Pt5S2Se8 [P-3m1], Sb substituting for Se (site 2 of 4), 12.5% Sb by PBE+D3(BJ) -> electronic DOS in a window of about ±0.4 eV centered on the Fermi energy 0.283 states/eV per atom
PbSi<sub>2</sub>Ge<sub>3</sub> [P3m1, #156] by AM05 -> electronic DOS in a window of about ±0.4 eV centered on the Fermi energy 0.161 states/eV per atom
Sn<sub>2</sub>Si<sub>2</sub>CGe<sub>3</sub> [R3m, #160], substitutional Bi on the Ge site (site 1 of 3), 1-in-12 replacement by WC -> electronic DOS in a window of about ±0.4 eV centered on the Fermi energy 0.158 states/eV per atom
Ag [Fm-3m], Sn substituting for Ag, 1 in 27 by DFT-PBE (remark: doubtful) -> electronic DOS in a window of about ±0.4 eV centered on the Fermi energy 0.240 states/eV per atom
Sr₂HfRuO₆ [I4/m], N incorporated on the O sublattice (4-fold site), 8.33% N by DFT-PBEsol -> electronic DOS in a window of about ±0.4 eV centered on the Fermi energy 0.360 states/eV per atom, spin polarization near E<sub>F</sub> -34.30 %, net spin magnetization integrated over the cell 1.244 μ_B, largest on-site spin moment 1.351 μ_B
Sn<sub>3</sub>SiGe<sub>3</sub>C [P3m1, #156] by DFT-PBEsol -> electronic DOS in a window of about ±0.4 eV centered on the Fermi energy 0.277 states/eV per atom
TaW<sub>2</sub>N<sub>3</sub> [P-6m2, #187], neutral N vacancy defect (next to 3 Ta and 3 W), 24 atoms/cell by WC -> electronic DOS in a window of about ±0.4 eV centered on the Fermi energy 0.391 states/eV per atom
Nb2AsP [Imm2], Te substituting for P, 1 in 9 by PBE+rVV10L (remark: doubtful: the average over energy may be far from the value at the Fermi level itself, and can even change the other way) -> electronic DOS in a window of about ±0.4 eV centered on the Fermi energy 0.293 states/eV per atom
Nb3Ir [Pm-3n] by TPSS -> electronic DOS in a window of about ±0.4 eV centered on the Fermi energy 0.754 states/eV per atom
FePtNi4 [P3m1], Li substituting for Ni (next to 9 Ni and 3 Pt), 25% Li by rSCAN -> electronic DOS in a window of about ±0.4 eV centered on the Fermi energy 0.740 states/eV per atom, spin polarization near E<sub>F</sub> -59.69 %, net spin magnetization integrated over the cell 4.807 μ_B, largest on-site spin moment 2.887 μ_B
Nb [Im-3m, #229], substitutional Mo, 1-in-32 replacement by DFT (LDA) -> electronic DOS in a window of about ±0.4 eV centered on the Fermi energy 1.351 states/eV per atom
Mo<sub>6</sub>GaAl [Pm-3, #200], substitutional Zn on the Ga site, 1-in-4 replacement by DFT-PBEsol -> electronic DOS in a window of about ±0.4 eV centered on the Fermi energy 0.427 states/eV per atom
TaWSe4 [C2/m] by DFT (LDA) (remark: doubtful) -> electronic DOS in a window of about ±0.4 eV centered on the Fermi energy 0.452 states/eV per atom
Ti6AlTlN2 [Fm-3m] by optB86b-vdW (remark: doubtful) -> electronic DOS in a window of about ±0.4 eV centered on the Fermi energy 1.041 states/eV per atom
TiW<sub>2</sub> [P-3m1, #164], substitutional Nb on the Ti site, 1-in-9 replacement by DFT-PBEsol -> electronic DOS in a window of about ±0.4 eV centered on the Fermi energy 0.864 states/eV per atom
GaBPAs [R3m, #160] by DFT (LDA) -> electronic DOS in a window of about ±0.4 eV centered on the Fermi energy 0.102 states/eV per atom